Simulation summary

When Pb on Cd's site in zinc-blende CdTe (F-43m) (charge 0, atom: Te with 3 Cd at 2.83 Å and 1 Pb at 3.10 Å, 3.1 Å from the defect) is calculated with HSE06 ΔSCF on r²SCAN geometries (remark: such values missed their lab check, which had only other elements), the Te 3d core-level shift relative to the perfect crystal is -0.25 eV.

We ran PBEsol ΔSCF on r²SCAN geometries on a tellurium–magnesium defect pair (Te_As–Mg_Ga) in zinc blende gallium arsenide (charge 0, atom: Te with 3 Ga at 2.65 Å and 1 Mg at 2.75 Å, part of the defect) (remark: such values missed their lab check, which had only other elements; one k-point can split like atoms by about 0.3 eV) and found that its Te 3d XPS chemical shift vs. Te on the As site (q = +1) is -0.44 eV.